Computed values

* Bi (01$\bar{1}$2)/NiSi (011): r²SCAN+rVV10 work of separation W$_{sep}$ 1.27 J/m^2, closest atomic contact across the interface 2.68 Å, contact potential difference Φ(Bi) − Φ(NiSi) -0.690 eV
* La$_2$SiO$_5$ (100)/CuInS$_2$ (101) heterointerface: r²SCAN+rVV10 with HSE06 band edges valence band offset E$_v$(La$_2$SiO$_5$) − E$_v$(CuInS$_2$) -1.52 eV, conduction band offset E$_c$(La$_2$SiO$_5$) − E$_c$(CuInS$_2$) 3.53 eV
* Pm-3m ErMg(110) on Ama2 Sr2GeSe4(010), fit 2: r²SCAN+rVV10 with HSE06 band edges (remark: this method failed a lab check: a barrier's change between two metals on one substrate; 4f levels left out) n-type SBH 0.133 eV, p-type SBH 2.50 eV
* P4/nmm LiOH(001) on C2/c SrSiO3(11-1): r²SCAN+rVV10 with HSE06 band edges valence band offset E$_v$(LiOH) − E$_v$(SrSiO$_3$) -0.0636 eV, conduction band offset E$_c$(LiOH) − E$_c$(SrSiO$_3$) -0.334 eV
* ScPt$_3$ (110) contact to c-BN (110), fit 2: r²SCAN+rVV10 with HSE06 band edges (remark: this method failed a lab check: a barrier's change between two metals on one substrate) n-type SBH 3.06 eV, p-type SBH 2.73 eV
* B20 ruthenium monosilicide: r2SCAN mass per unit volume 8.24 g/cm³, energy relative to the most stable decomposition products -77 meV per atom, cohesive energy E$_c$ 6.13 eV/atom [experiment: density = 8.25 g/cm³ (FeSi type)]
* BaMg$_2$P$_2$ (0001)/SiGe (110) heterointerface, fit 2: r²SCAN+rVV10 with HSE06 band edges valence band offset E$_v$(BaMg$_2$P$_2$) − E$_v$(SiGe) -0.978 eV, conduction band offset E$_c$(BaMg$_2$P$_2$) − E$_c$(SiGe) -0.229 eV
* Cu (110)/SrV$_2$O$_6$ (001): r²SCAN+rVV10 closest atomic contact across the interface 2.00 Å, dipole-induced potential shift at the interface 0.00969 eV
* MgZn$_3$Se$_4$ (I$\bar{4}$2m): HSE06 calculated energy gap 2.68 eV
* Dy on GaSb(110): r2SCAN interface energy per unit area -2.65 J/m^2
* NaF (100)/TmNiSb (100): r²SCAN+rVV10 work of separation W$_{sep}$ 0.497 J/m^2, closest atomic contact across the interface 2.37 Å, dipole-induced potential shift at the interface -2.49 eV
* Fm-3m RbI(110) on I-42d CuInSe2(101): r²SCAN+rVV10 with HSE06 band edges valence band offset E$_v$(RbI) − E$_v$(CuInSe$_2$) -1.82 eV, conduction band offset E$_c$(RbI) − E$_c$(CuInSe$_2$) 2.05 eV